When Ga1 H1 I1 [Immm] is calculated with PBEsol+SOC, the CBM effective mass is 0.29 mₑ.

We ran DFT (PBEsol) on Hf1 O8 Zn6 [Fm-3m] and found that its CBM effective mass is 0.21 mₑ.

We ran DFT (PBEsol) on BiAlF6 [R-3] and found that its CBM effective mass is 0.97 mₑ.

When As1 P1 Ru1 [Pmn2_1] is calculated with DFT (r2SCAN), the CBM effective mass is 0.70 mₑ.